Calculated properties

Within HSE06-D3(BJ)//r2SCAN+rVV10, the reaction O-Zr(NEtMe)3* + H2O → O-Zr(NEtMe)2(OH)* + HNEtMe (co-reactant's ligand exchange; following O-H* + Zr(NEtMe)4 → O-Zr(NEtMe)3* + HNEtMe; the grafted Zr is bonded to one O and one OH of the surface) on hydroxylated (101) surface of α-cristobalite SiO₂, 4.9 OH nm⁻², all single silanols (surface cell area 1.63 nm²) (remark: not checked against measurements) is found to have an adsorption energy before reaction (negative if bound) of -0.74 eV and a reaction energy (from the separated reactants to the separated products) of -0.60 eV.
Within ωB97M-V/SMD//B3LYP-D4, the aqueous-phase reaction [Si(OH)(BH₃)(SiH₃)₂]⁻ + CH₃C(O)OOH → [Si(OH)(BH₃)(SiH₃)(OSiH₃)]⁻ + CH₃COOH (1 mol dm⁻³ in pure water, undissociated forms, no explicit solvent) (remark: checked against only a few measurements) is found to have a Gibbs energy of reaction at 25 °C of -526.0 kJ/mol and an electronic energy of reaction of -534.2 kJ/mol.
Within PBEsol at r2SCAN's lattice, Zn on Si's site next to interstitial F in diamond cubic Si (Fd-3m) (charge +1, C1 symmetry, local vibrational mode: the only one, mainly a stretch of Si-F) is found to have a harmonic wavenumber (64-site cell, one k-point) of 711 cm-1.
the AlF/Rh(111) adsorption system was studied in detailed balance with unit sticking on RPBE//rev-vdW-DF2 (remark: the same calculation in rev-vdW-DF2 missed its lab check on binding energies), where its log10 of the desorption rate constant in s⁻¹ (200 °C) equals -13.1, its log10 of the desorption rate constant in s⁻¹ (300 °C) equals -8.1 and its log10 of the desorption rate constant in s⁻¹ (400 °C) equals -4.6.
a free-standing (001) film of 6 cation layers cut from tetragonal (P42/nmc) HfO2 (indexed on a 3.6 × 3.6 × 5.2 Å cell, with 2 × (O added as a peroxide) on each face per 25 Å² cell) was studied in r2SCAN+rVV10 (remark: not checked against measurements; it may have no barrier to the lower form; only metastable), where its mean cation Bader charge in cation layer 1 (counted from the face with the higher vacuum level) equals 2.60 e, its mean cation Bader charge in cation layer 2 (counted from the face with the higher vacuum level) equals 2.66 e, its mean cation Bader charge in cation layer 3 (counted from the face with the higher vacuum level) equals 2.67 e, its mean cation Bader charge in cation layer 4 (counted from the face with the higher vacuum level) equals 2.67 e, its mean cation Bader charge in cation layer 5 (counted from the face with the higher vacuum level) equals 2.67 e and its mean cation Bader charge in cation layer 6 (counted from the face with the higher vacuum level) equals 2.64 e.
SiH₂(SiH₃)-SiH₃ + 2 HF (aqueous Si–Si cleavage, Si cluster model) (extra explicit H2O: 3, etchant: 1 mol/L, preassociated, pathway: direct, no adduct) was studied in B3LYP-D4/C-PCM (remark: this method missed its lab check), where its Gibbs energy rise at 25 °C (between the two points that set ωB97M-V's barrier) equals 140.8 kJ/mol.
The vacancy–fluorine complex (V_{O}–F_{O}) in magnesium oxide (charge +1, atom: O with 6 Mg at 2.08 to 2.14 Å, 3.0 Å from the defect) was studied in HSE06 ΔSCF on r2SCAN geometries (remark: such values missed their lab check), where its core-level O 1s binding-energy shift (relative to the perfect crystal) equals 0.34 eV.
Within transition-state theory with Eckart tunneling on ωB97M-V//ωB97X-D3(BJ), the metathesis reaction IrF₆ + Zn(C₂H₅)₂ → Ir(C₂H₅)F₅ + Zn(C₂H₅)F in the gas phase (remark: not checked against measurements; in ωB97M-V at 300 °C it's limited by collisions, so only an upper bound; one step's saddle wasn't found in DFT; overstated, as the saddle lies below the reactants; the pair may be trapped as a complex; strong spin-orbit coupling is left out) is found to have a log10 of the rate constant in cm³ molecule⁻¹ s⁻¹ (100 °C, high-pressure limit) of -9.6, a log10 of the rate constant in cm³ molecule⁻¹ s⁻¹ (200 °C, high-pressure limit) of -9.6, a log10 of the rate constant in cm³ molecule⁻¹ s⁻¹ (300 °C, high-pressure limit) of -9.5 and a log10 of the rate constant in cm³ molecule⁻¹ s⁻¹ (400 °C, high-pressure limit) of -9.5.
A phosphorus dopant on a tungsten site in 2H-tungsten diselenide was studied in DD-RSH-CAM, where its distance from the P atom to its nearest neighbour, Se (charge +1) equals 2.38 Å, its displacement of the P atom from the lattice site (charge +1) equals 0.82 Å, its distance from the P atom to its nearest neighbour, Se (charge 0) equals 2.37 Å, its displacement of the P atom from the lattice site (charge 0) equals 0.80 Å, its distance from the P atom to its nearest neighbour, Se (charge -1) equals 2.38 Å and its displacement of the P atom from the lattice site (charge -1) equals 0.81 Å.
a bilayer of GaSe-type In2SSe (Se-In-In-S from the bottom) on InSe in AbbA AbbA stacking (sites lettered from the bottom, anions in capitals, strained to a common lattice) was studied in HSE06-D3(BJ) on r2SCAN+rVV10 geometries (remark: not checked against measurements), where its electrostatic potential step (vacuum above minus below) equals -181.9 mV.
the aqueous oxidation of the Si-Si bond of Si(SiH3)(PH2)(OH)-SiH3 (a cluster model of silicon with phosphorus) by H2O2 (explicit solvation by 3 extra waters, 1 molar etchant, oxidation in more than one elementary step) was studied in PBE0-D3(BJ)/SMD//B3LYP-D4 (remark: this method missed its lab check; the change with temperature is unreliable), where its log10 of the Eyring rate per bond in s⁻¹ (80 °C, 1 mol/L of etchant) equals -5.0.
Within transition-state theory on r2SCAN+rVV10, the reaction [C6H6N]* + Ru(C6H6)(chd) → [C6H6N]Ru(C6H6)* + chd (Ru(C6H6)(chd) = (benzene)(1,3-cyclohexadiene)ruthenium) at a full inhibitor layer of aniline (bound by aniline → C6H6N* + ½ H2; 4.5 per nm²) on clean TiN(100) surface (1.78 nm² slab cell, gas phase at 10 Pa) (remark: not checked against measurements; from a constrained structure, not a true saddle; with estimated vibrations) is found to have a Arrhenius activation energy of the reaction from the adsorbed state (250 °C) of 5.50 eV, a log10 of the prefactor of the reaction from the adsorbed state in s⁻¹ (250 °C) of 13.0, a log10 of the rate constant of the reaction from the adsorbed state in s⁻¹ (250 °C) of -40.0 and a log10 of the reaction probability per collision (250 °C) of -53.4.